{"formula": "zirconium platinum silicide (ZrPtSi2)", "sg": "Pmn2_1", "case": "(1 0 0) surface plane, 8.1 Å film", "xc": "GGA-PBEsol", "remark": "doubtful: it includes the strain energy of another functional's geometry", "surface energy [J/m2]": 1.37}
{"formula": "SnBiSbSe4", "sg": "R3m", "case": "neutral Sn vacancy defect (Vac(Sn)), 28-atom cell", "xc": "rev-vdW-DF2", "mean outward shift of the defect site's first shell of neighbours [Å]": -0.099, "largest shift of a host atom [Å]": 0.152}
{"formula": "theta-TaN", "sg": "P-6m2", "case": "(11-20) surface, 10.2 Å film", "xc": "PW91", "remark": "doubtful: it includes the strain energy of another functional's geometry", "surface energy [J/m2]": 3.08}
{"formula": "intermetallic CoPt3Cu2", "sg": "P3m1", "case": "Ir on the Pt site (Ir(Pt)) (next to 3 Co and 9 Pt), 16.7% Ir", "xc": "GGA-PBE", "density of states within about 0.4 eV of the Fermi level [states/eV per atom]": 0.827, "spin polarisation near the Fermi level [%]": -23.53, "net spin moment of the cell [μB]": 4.123, "largest spin moment on one atom [μB]": 1.883}
{"formula": "Fe2CoNi", "sg": "Pmma", "case": "(100) surface, 7.0 Å film", "xc": "MACE-MPA-0 (machine-learned potential)", "surface energy [J/m2]": 2.40}
{"formula": "orthorhombic Bi2Se3", "sg": "Pnma", "case": "(001) surface, 22.9 Å film", "xc": "vdW-DF2", "remark": "doubtful: it includes the strain energy of another functional's geometry", "surface energy [J/m2]": 0.29}
{"formula": "Ge7C", "sg": "P-43m", "xc": "rSCAN", "density of states within about 0.4 eV of the Fermi level [states/eV per atom]": 0.078, "energy of mixing from C and Ge in the Fd-3m structure [meV/atom]": 309.1}
{"formula": "kesterite Cu2ZnGeTe4", "case": "Al on the Zn site (Al(Zn)), 1 in 5", "xc": "r2SCAN+rVV10", "remark": "doubtful", "substitution energy [eV]": 0.13}
{"formula": "titanium silicide (TiSi)", "sg": "Cmmm", "case": "(0 1 0) surface plane, 8.2 Å film", "xc": "DFT-LDA", "density of states within about 0.2 eV of the Fermi level [states/eV per atom]": 0.871}
{"formula": "magnesium carbide (MgC2)", "sg": "I4/mmm", "case": "(0 0 1) surface plane, 11.2 Å film", "xc": "GGA-PBE", "calculated smallest direct gap [eV]": 2.641}
{"formula": "In2Al5", "sg": "R-3m", "xc": "GGA-PBE", "energy of formation [eV/atom]": 0.14}
{"formula": "Ge6Se7S5", "sg": "P1", "xc": "GGA-PBEsol", "remark": "doubtful", "hole mass (harmonic mean over directions) [m_e]": 2.601}
{"formula": "M-type YTaO4(0 1 0) surface", "case": "5.5 Å film", "xc": "GGA-PBE", "ionization energy [eV]": 7.06}
{"formula": "intermetallic ZrTi3GaAl3", "sg": "Pm", "xc": "r²SCAN", "volume [Å³/atom]": 16.7}
{"formula": "B3NP2(1 0 0) surface", "sg": "Imm2", "case": "6.0 Å film", "xc": "HSE", "calculated band gap [eV]": 1.85}
{"formula": "PdTeSe", "sg": "P2_1/c", "xc": "GGA-PBE", "shortest distance between two atoms [Å]": 2.440}
{"formula": "antifluorite Rb2Se(1 1 0) surface", "sg": "Fm-3m", "case": "11.5 Å film", "xc": "GGA-PBE", "surface energy [J/m2]": 0.21}
{"formula": "15R-SiC", "case": "neutral C vacancy defect (Vac(C)) (site 5 of 5), 70-atom cell", "xc": "HSE03", "calculated widest gap near the Fermi level [eV]": 1.737, "calculated gap between filled and empty levels [eV]": 0.000, "net spin moment of the cell [μB]": 2, "largest spin moment on one atom [μB]": 0.105, "measured": "undoped SiC (15R, R3m): band gap 2.99 eV"}
{"formula": "zinc-blende AlP(1 1 0) surface", "sg": "F-43m", "case": "7.8 Å film", "xc": "GGA-PBE", "mean distance to the nearest neighbour [Å]": 2.346, "distance between the film's outermost nuclei [Å]": 6.227, "shortest distance between two atoms [Å]": 2.337}
{"formula": "chalcopyrite MgSiN2", "sg": "I-42d", "case": "(110) surface, 6.5 Å film", "xc": "AM05", "remark": "doubtful", "electron affinity [eV]": 3.40}
{"formula": "galena (PbS)", "sg": "Fm-3m", "case": "(001) surface, 14.8 Å film", "xc": "GGA-PBEsol", "surface energy [J/m2]": 0.26}
{"formula": "MgGeN2", "sg": "P3m1", "case": "(11-20) surface, 6.4 Å film", "xc": "HSE", "electron affinity [eV]": 3.61}
{"formula": "aluminum arsenide (AlAs)", "case": "(1 1 0) surface plane, 18.1 Å film", "xc": "HSE06@PBE", "electron affinity [eV]": 4.18, "measured": "AlAs (F-43m): electron affinity 3.5 eV (300 K)"}
{"formula": "TaP", "sg": "P-6m2", "case": "W substituting for Ta, 1 in 18", "xc": "GGA-PBE", "lattice constant a [Å]": 3.317, "lattice constant c [Å]": 3.326, "mean distance from the doped site to its 6 nearest neighbours [Å]": 2.513, "change in volume per atom [%]": -0.505}
{"formula": "ordered W0.5Mo0.5O3", "sg": "Pm", "case": "nanosheet, 2 layers", "xc": "DFT-LDA", "remark": "doubtful", "electron affinity [eV]": 8.46}
{"formula": "wurtzite GeC(10-10) surface", "case": "14.1 Å film, hydrogen-capped", "xc": "r²SCAN", "electron affinity [eV]": 1.56}
{"formula": "Ge2Sb2Te5", "sg": "Cm", "xc": "GGA-PBEsol", "lattice constant a [Å]": 13.35, "lattice constant b [Å]": 6.007, "lattice constant c [Å]": 9.428, "density [g/cm³]": 6.346, "mean distance to the nearest neighbour [Å]": 2.846, "β of the conventional cell [°]": 134.7, "measured": "Ge2Sb2Te5 (trigonal, P-3m1): density 6.441 g/cm³ (X-ray density)"}
{"formula": "hcp Li", "sg": "P6_3/mmc", "xc": "DFT-LDA", "density of states within about 0.2 eV of the Fermi level [states/eV per atom]": 0.500, "mean Fermi velocity [10⁵ m/s]": 7.527}
{"formula": "BaPb3", "sg": "R-3m", "case": "(0001) surface, 22.9 Å film", "xc": "GGA-PBE", "density of states within about 0.2 eV of the Fermi level [states/eV per atom]": 0.492}
{"formula": "cesium rubidium tin chloride (CsRbSnCl6)", "sg": "F-43m", "xc": "GGA-PBE", "remark": "doubtful: it includes the strain energy of another functional's geometry", "energy of mixing from Rb2SnCl6 and Cs2SnCl6 in the Fm-3m structure [meV/atom]": 1.720}
{"formula": "hafnium selenide (HfSe2)", "case": "nanosheet", "xc": "GGA-PBEsol", "electron affinity [eV]": 5.04}
{"formula": "antifluorite Li2Se(1 1 1) surface", "case": "6.9 Å film", "xc": "PBEsol+D3", "calculated smallest direct gap [eV]": 3.557}